DFT results

r²SCAN+rVV10 run on Cs1 O1 S2 V2 in #123 finished: formation energy from the elements = -1.82 eV per atom
r²SCAN+rVV10 run on Bi1 I1 O2 Zn1 in #99 finished: formation energy from the elements = -1.25 eV per atom
r²SCAN0 run on F4 Zr1 in #14 finished: formation energy from the elements = -4.18 eV per atom; vs experiment: F4 Zr1 (monoclinic, C2/c): formation enthalpy = -1911.3 kJ/mol, or -3.9619 eV/atom (298 K)
r²SCAN run on Ca3 Na1 O6 Os1 in #167 finished: formation energy from the elements = -2.47 eV per atom
r²SCAN run on Li5 Mn1 N4 in #59 finished: formation energy from the elements = -0.59 eV per atom
r²SCAN run on Al2 Cu1 O12 Si4 in #5 finished: formation energy from the elements = -2.74 eV per atom
HSE06 run on Ba1 Ir2 U1 in #166 finished: formation energy from the elements = -0.51 eV per atom
r²SCANh run on Ba1 Lu2 O5 Zn1 in #99 finished: formation energy from the elements = -3.06 eV per atom
r²SCAN run on Na2 S1 in #131 finished: formation energy from the elements = -0.89 eV per atom; vs experiment: Na2 S1 (Fm-3m): formation enthalpy = -364.8 kJ/mol (298 K)
r²SCAN+rVV10 run on Cs2 Pd1 in #194 finished: formation energy from the elements = 0.05 eV per atom
rev-vdW-DF2 run on MoBr3 in C2/m finished: formation energy from the elements = -0.55 eV per atom; vs experiment: MoBr3 (phase not stated): formation enthalpy = -284 kJ/mol (298 K)
r²SCAN run on Nb3 Rh1 in #65 finished: formation energy from the elements = -0.19 eV per atom
HSE06 run on Cs2 F6 Si1 in #164 finished: formation energy from the elements = -3.28 eV per atom; vs experiment: Cs2 F6 Si1 (Fm-3m): formation enthalpy = -2801 kJ/mol (298 K)
r²SCAN run on Cr3 Li2 O8 Os1 in #166 finished: formation energy from the elements = -2.10 eV per atom
r²SCAN run on Li2CuP in F-43m finished: formation energy from the elements = -0.56 eV per atom
r²SCAN run on Ba2EuBiO6 in R-3 finished: formation energy from the elements = -2.48 eV per atom
r²SCAN run on Ni1 S6 V3 in #15 finished: formation energy from the elements = -1.01 eV per atom
r²SCAN+rVV10 run on VBr3 in P-31m finished: formation energy from the elements = -1.16 eV per atom; vs experiment: VBr3 (R-3): formation enthalpy = -433.5 kJ/mol, or -1.123 eV/atom (298 K)
r²SCAN run on FeCo2RhIr4 in I4/mmm finished: formation energy from the elements = -0.01 eV per atom
r²SCAN+rVV10 run on BaHPO4·H2O in #4 finished: formation energy from the elements = -2.15 eV per atom
rev-vdW-DF2 run on BiInTe3 in P3m1 finished: formation energy from the elements = -0.21 eV per atom
r²SCAN run on C6 Eu2 F1 S1 in #156 finished: formation energy from the elements = -1.11 eV per atom
r²SCAN+rVV10 run on Cd2 O6 Sr1 Te1 in #2 finished: formation energy from the elements = -1.80 eV per atom
r²SCAN run on Ba1 Ir1 in #123 finished: formation energy from the elements = 0.37 eV per atom